Q: What does r²SCAN give for V4NiGeC2 in P-6m2?
A: The colour CIELAB (L*) is 80, the colour CIELAB (a*) is -1, the colour CIELAB (b*) is 3 and the colour CIELAB (C*) is 3.

Task: estimate the r²SCAN result for AlGaMg2 in P4/mmm, #123.
Answer: colour CIELAB (L*) 91, colour CIELAB (a*) -1, colour CIELAB (b*) -3 and colour CIELAB (C*) 3

Q: What does r²SCAN give for Ni5SSn in P4/mmm, #123?
A: The colour CIELAB (L*) is 80, the colour CIELAB (a*) is -1, the colour CIELAB (b*) is 8 and the colour CIELAB (C*) is 9.

Task: estimate the r²SCAN result for CaRh5Zr4 in P4/mmm, #123.
Answer: colour CIELAB (L*) 70, colour CIELAB (a*) 8, colour CIELAB (b*) 3 and colour CIELAB (C*) 8

Q: What does r²SCAN give for Pd3Y2 in Cmce, #64?
A: The colour CIELAB (L*) is 75, the colour CIELAB (a*) is 0.00, the colour CIELAB (b*) is -3 and the colour CIELAB (C*) is 3.

Q: What does r²SCAN give for AgAu2GaSr in I-4m2, #119?
A: The colour CIELAB (L*) is 87, the colour CIELAB (a*) is -1, the colour CIELAB (b*) is 6 and the colour CIELAB (C*) is 6.

Task: estimate the r²SCAN result for LaRuSn2 in P21/m, #11.
Answer: colour CIELAB (L*) 74, colour CIELAB (a*) -2, colour CIELAB (b*) 4 and colour CIELAB (C*) 5

Q: What does r²SCAN give for BaCu9Si4 in I4/mcm, #140?
A: The colour CIELAB (L*) is 80, the colour CIELAB (a*) is -3, the colour CIELAB (b*) is 3 and the colour CIELAB (C*) is 4.

Q: What does r²SCAN give for LaOPTi in P4/nmm, #129?
A: The colour CIELAB (L*) is 52, the colour CIELAB (a*) is 3, the colour CIELAB (b*) is -10 and the colour CIELAB (C*) is 10.

Task: estimate the r²SCAN result for AsRh2 in Fm-3m, #225.
Answer: colour CIELAB (L*) 76, colour CIELAB (a*) -8, colour CIELAB (b*) 9 and colour CIELAB (C*) 12

Task: estimate the r²SCAN+rVV10 result for Ba2NiPt in R3m, #160.
Answer: colour CIELAB (L*) 71, colour CIELAB (a*) -2, colour CIELAB (b*) 1 and colour CIELAB (C*) 2

Q: What does r²SCAN give for Ga2HfPd9 in P4/mmm, #123?
A: The colour CIELAB (L*) is 82, the colour CIELAB (a*) is -2, the colour CIELAB (b*) is -3 and the colour CIELAB (C*) is 4.